Simulation summary

Crystal & Space group & System & Theory & Remark & Result \\
\hline
beta-Si$_{3}$N$_{4}$ & - & defect pair of hydrogen in an interstitial position and hydrogen in an interstitial position (H$_{i}$–H$_{i}$), minimum-energy configuration at every charge state & DD-r2SCAN & the pair may not be bound; not checked against measurements & lowest of the three principal elastic dipole components, charge -2, Fermi level pinned to the VBM (positive = lattice dilation) 5.9 eV; intermediate principal component of the defect elastic dipole in charge state -2, Fermi energy at the valence-band maximum, positive for a defect that expands the host 13.8 eV; largest principal value of the elastic dipole tensor in charge state -2 with the Fermi level at the VBM (positive for lattice expansion) 19.3 eV \\
ferroelectric orthorhombic HfO$_{2}$ & - & aluminum at the hafnium position (Al$_{Hf}$), minimum-energy configuration at every charge state & DD-r2SCAN & not checked against measurements & lowest of the three principal elastic dipole components, charge -1, Fermi level pinned to the VBM (positive = lattice dilation) -8.4 eV; intermediate principal component of the defect elastic dipole in charge state -1, Fermi energy at the valence-band maximum, positive for a defect that expands the host -5.9 eV; largest principal value of the elastic dipole tensor in charge state -1 with the Fermi level at the VBM (positive for lattice expansion) 3.5 eV \\
alpha-Al$_{2}$O$_{3}$ & - & defect pair of yttrium at the aluminum position and a missing aluminum atom (Y$_{Al}$–v$_{Al}$), in the lowest-energy configuration along its migration path & DFT-PBEsol & a rival form or path lies close; not checked against measurements & lowest of the three principal elastic dipole components, charge -3, Fermi level pinned to the VBM (positive = lattice dilation) 3.1 eV; intermediate principal component of the defect elastic dipole in charge state -3, Fermi energy at the valence-band maximum, positive for a defect that expands the host 38.2 eV; largest principal value of the elastic dipole tensor in charge state -3 with the Fermi level at the VBM (positive for lattice expansion) 38.2 eV \\
ZnO & - & defect pair of lithium at the zinc position and a missing oxygen atom (Li$_{Zn}$–v$_{O}$), minimum-energy configuration at every charge state & DD-r2SCAN & not checked against measurements & lowest of the three principal elastic dipole components, charge +1, Fermi level pinned to the VBM (positive = lattice dilation) 6.0 eV; intermediate principal component of the defect elastic dipole in charge state +1, Fermi energy at the valence-band maximum, positive for a defect that expands the host 8.1 eV; largest principal value of the elastic dipole tensor in charge state +1 with the Fermi level at the VBM (positive for lattice expansion) 9.1 eV \\
Si & - & defect pair of a substitutional aluminum dopant and a substitutional tin dopant (Al$_{Si}$–Sn$_{Si}$), minimum-energy configuration at every charge state & DFT (r2SCAN) & - & P$_{min}$ (q = 0), lowest principal value of the elastic dipole tensor P$_{ij}$ (P > 0 for expansion) 4.7 eV; intermediate eigenvalue of the elastic dipole tensor in charge state 0 (positive for lattice expansion) 12.8 eV; largest principal value of the elastic dipole tensor in charge state 0 (positive for lattice expansion) 12.8 eV \\
InGaZnO$_{4}$ & P2/m, #10 & defect pair of a zinc antisite on the gallium site and hydrogen in an interstitial position (Zn$_{Ga}$–H$_{i}$), cation-ordered structure, lowest-energy configuration for each charge state & DFT (r2SCAN) & not checked against measurements & P$_{min}$ (q = 0), lowest principal value of the elastic dipole tensor P$_{ij}$ (P > 0 for expansion) 5.2 eV; intermediate eigenvalue of the elastic dipole tensor in charge state 0 (positive for lattice expansion) 5.7 eV; largest principal value of the elastic dipole tensor in charge state 0 (positive for lattice expansion) 8.9 eV \\
wurtzite AlN & P63mc & Sb on N's site, in its lowest form at each charge & DD-r2SCAN & not checked against measurements & lowest of the three principal elastic dipole components, charge +1, Fermi level pinned to the VBM (positive = lattice dilation) 28.9 eV; intermediate principal component of the defect elastic dipole in charge state +1, Fermi energy at the valence-band maximum, positive for a defect that expands the host 31.7 eV; largest principal value of the elastic dipole tensor in charge state +1 with the Fermi level at the VBM (positive for lattice expansion) 31.7 eV \\
GaN & - & tungsten in an interstitial position (W$_{i}$), in the lowest-energy configuration along its migration path & hybrid DFT (HSE06) & the supercell may bias an open shell's anisotropy; not checked against measurements & lowest of the three principal elastic dipole components, charge +3, Fermi level pinned to the VBM (positive = lattice dilation) 17.5 eV; intermediate principal component of the defect elastic dipole in charge state +3, Fermi energy at the valence-band maximum, positive for a defect that expands the host 30.4 eV; largest principal value of the elastic dipole tensor in charge state +3 with the Fermi level at the VBM (positive for lattice expansion) 30.8 eV \\
hexagonal La$_{2}$O$_{3}$ & P-3m1, #164 & hydrogen in an interstitial position (H$_{i}$), minimum-energy configuration at every charge state & DD-r2SCAN & not checked against measurements & lowest of the three principal elastic dipole components, charge -1, Fermi level pinned to the VBM (positive = lattice dilation) 0.5 eV; intermediate principal component of the defect elastic dipole in charge state -1, Fermi energy at the valence-band maximum, positive for a defect that expands the host 5.1 eV; largest principal value of the elastic dipole tensor in charge state -1 with the Fermi level at the VBM (positive for lattice expansion) 5.1 eV \\
c-BN & - & defect pair of carbon at the boron position and a missing nitrogen atom (C$_{B}$–v$_{N}$), minimum-energy configuration at every charge state & DD-r2SCAN & not checked against measurements & lowest of the three principal elastic dipole components, charge +1, Fermi level pinned to the VBM (positive = lattice dilation) -10.3 eV; intermediate principal component of the defect elastic dipole in charge state +1, Fermi energy at the valence-band maximum, positive for a defect that expands the host -10.3 eV; largest principal value of the elastic dipole tensor in charge state +1 with the Fermi level at the VBM (positive for lattice expansion) 8.0 eV \\
InP & - & defect pair of a missing indium atom and a missing phosphorus atom (v$_{In}$–v$_{P}$), minimum-energy configuration at every charge state & DFT (r2SCAN) & - & lowest of the three principal elastic dipole components, charge -2, Fermi level pinned to the VBM (positive = lattice dilation) -18.4 eV; intermediate principal component of the defect elastic dipole in charge state -2, Fermi energy at the valence-band maximum, positive for a defect that expands the host -11.5 eV; largest principal value of the elastic dipole tensor in charge state -2 with the Fermi level at the VBM (positive for lattice expansion) -10.7 eV \\
cubic Y$_{2}$O$_{3}$ & Ia-3, #206 & carbon in an interstitial position (C$_{i}$), in the lowest-energy configuration along its migration path & hybrid DFT (HSE06) & a rival form or path lies close; not checked against measurements & lowest of the three principal elastic dipole components, charge +4, Fermi level pinned to the VBM (positive = lattice dilation) 12.8 eV; intermediate principal component of the defect elastic dipole in charge state +4, Fermi energy at the valence-band maximum, positive for a defect that expands the host 17.8 eV; largest principal value of the elastic dipole tensor in charge state +4 with the Fermi level at the VBM (positive for lattice expansion) 19.9 eV \\
α-quartz SiO2 & P3221 & C on Si's site next to interstitial O, in its lowest form at each charge & DD-r2SCAN & the supercell may bias an open shell's anisotropy; not checked against measurements & lowest of the three principal elastic dipole components, charge +1, Fermi level pinned to the VBM (positive = lattice dilation) -9.3 eV; intermediate principal component of the defect elastic dipole in charge state +1, Fermi energy at the valence-band maximum, positive for a defect that expands the host -4.0 eV; largest principal value of the elastic dipole tensor in charge state +1 with the Fermi level at the VBM (positive for lattice expansion) 8.2 eV \\
MgO & Fm-3m & F on O's site next to a vacancy of Mg, in its lowest form at each charge & hybrid DFT (HSE06) & not checked against measurements & lowest of the three principal elastic dipole components, charge -1, Fermi level pinned to the VBM (positive = lattice dilation) 1.3 eV; intermediate principal component of the defect elastic dipole in charge state -1, Fermi energy at the valence-band maximum, positive for a defect that expands the host 3.6 eV; largest principal value of the elastic dipole tensor in charge state -1 with the Fermi level at the VBM (positive for lattice expansion) 3.6 eV \\
bixbyite In$_{2}$O$_{3}$ & Ia-3, #206 & selenium at the oxygen position (Se$_{O}$), minimum-energy configuration at every charge state & hybrid DFT (HSE06) & not checked against measurements & lowest of the three principal elastic dipole components, charge +2, Fermi level pinned to the VBM (positive = lattice dilation) 13.4 eV; intermediate principal component of the defect elastic dipole in charge state +2, Fermi energy at the valence-band maximum, positive for a defect that expands the host 18.1 eV; largest principal value of the elastic dipole tensor in charge state +2 with the Fermi level at the VBM (positive for lattice expansion) 27.6 eV \\
4H-SiC & - & defect pair of phosphorus at the silicon position and hydrogen in an interstitial position (P$_{Si}$–H$_{i}$), minimum-energy configuration at every charge state & hybrid DFT (HSE06) & the pair may not be bound; not checked against measurements & lowest of the three principal elastic dipole components, charge +2, Fermi level pinned to the VBM (positive = lattice dilation) -5.9 eV; intermediate principal component of the defect elastic dipole in charge state +2, Fermi energy at the valence-band maximum, positive for a defect that expands the host 0.3 eV; largest principal value of the elastic dipole tensor in charge state +2 with the Fermi level at the VBM (positive for lattice expansion) 4.1 eV \\
cubic diamond (C) & - & substitutional ruthenium dopant (Ru$_{C}$), minimum-energy configuration at every charge state & DD-r2SCAN & - & lowest of the three principal elastic dipole components, charge +1, Fermi level pinned to the VBM (positive = lattice dilation) 34.0 eV; intermediate principal component of the defect elastic dipole in charge state +1, Fermi energy at the valence-band maximum, positive for a defect that expands the host 34.0 eV; largest principal value of the elastic dipole tensor in charge state +1 with the Fermi level at the VBM (positive for lattice expansion) 40.7 eV \\
rutile GeO$_{2}$ & - & arsenic at the germanium position (As$_{Ge}$), minimum-energy configuration at every charge state & DD-r2SCAN & not checked against measurements & lowest of the three principal elastic dipole components, charge +1, Fermi level pinned to the VBM (positive = lattice dilation) -4.7 eV; intermediate principal component of the defect elastic dipole in charge state +1, Fermi energy at the valence-band maximum, positive for a defect that expands the host -2.7 eV; largest principal value of the elastic dipole tensor in charge state +1 with the Fermi level at the VBM (positive for lattice expansion) 2.1 eV \\
monoclinic ZrO$_{2}$ & - & defect pair of a missing oxygen atom and a missing oxygen atom (v$_{O}$–v$_{O}$), minimum-energy configuration at every charge state & hybrid DFT (HSE06) & the supercell may bias an open shell's anisotropy; not checked against measurements & lowest of the three principal elastic dipole components, charge -1, Fermi level pinned to the VBM (positive = lattice dilation) -7.0 eV; intermediate principal component of the defect elastic dipole in charge state -1, Fermi energy at the valence-band maximum, positive for a defect that expands the host -2.7 eV; largest principal value of the elastic dipole tensor in charge state -1 with the Fermi level at the VBM (positive for lattice expansion) 4.0 eV \\
ordered Hf$_{0.5}$Zr$_{0.5}$O$_{2}$ & Pc, #7 & zinc in an interstitial position (Zn$_{i}$), ordered alloy, lowest-energy configuration along the migration path & DFT (r2SCAN) & a rival form or path lies close; not checked against measurements & lowest of the three principal elastic dipole components, charge +2, Fermi level pinned to the VBM (positive = lattice dilation) 11.3 eV; intermediate principal component of the defect elastic dipole in charge state +2, Fermi energy at the valence-band maximum, positive for a defect that expands the host 13.1 eV; largest principal value of the elastic dipole tensor in charge state +2 with the Fermi level at the VBM (positive for lattice expansion) 24.7 eV \\
θ-TaN & P-6m2, #187 & missing nitrogen atom (v$_{N}$) & RPBE & not checked against measurements & P$_{min}$, lowest principal value of the elastic dipole tensor P$_{ij}$ (P > 0 for expansion) -1.4 eV; median of the three elastic dipole tensor eigenvalues (positive when the crystal tends to expand) -1.4 eV; maximum eigenvalue of the elastic dipole tensor P$_{ij}$ (positive = expansive) 2.3 eV \\
β-Ga$_{2}$O$_{3}$ & C2/m, #12 & defect pair of magnesium at the gallium position and a missing oxygen atom (Mg$_{Ga}$–v$_{O}$), minimum-energy configuration at every charge state & DD-r2SCAN & not checked against measurements & lowest of the three principal elastic dipole components, charge +1, Fermi level pinned to the VBM (positive = lattice dilation) 5.1 eV; intermediate principal component of the defect elastic dipole in charge state +1, Fermi energy at the valence-band maximum, positive for a defect that expands the host 9.2 eV; largest principal value of the elastic dipole tensor in charge state +1 with the Fermi level at the VBM (positive for lattice expansion) 12.8 eV \\